Computed values

Compound	Case	Theory	Remark	Result
bare amorphous InGaZnO4	Si atom (in a molecule with no bond to the surface; bonded to 4 C) of intact adsorbed SiMe4, coverage 0.86 per nm²	r2SCAN+rVV10	one small patch, and a learned potential made the glass	length of the shortest silicon–carbon bond 1.86 Å; length of the longest silicon–carbon bond 1.90 Å; z coordinate relative to the highest non-hydrogen atom of the slab without adsorbate 1.9 Å
(101) surface of α-cristobalite SiO₂ with a single-silanol density of 4.9 nm⁻²	Si atom (in C3H9ClSbSiTe; bonded to 3 C and Te) of the adsorbed product of the step O-SbCl2* + Te(SiMe3)2 → O-SbCl(Te(SiMe3))* + SiMe3Cl (earlier: SbCl3 binds at O-H and loses Cl as HCl), at a coverage of 0.61/nm²	r2SCAN+rVV10	the product may have lower forms	length of the shortest silicon–carbon bond 1.86 Å; length of the longest silicon–carbon bond 1.87 Å; bond length d(Si-Te) 2.56 Å; z coordinate relative to the highest non-hydrogen atom of the slab without adsorbate 2.7 Å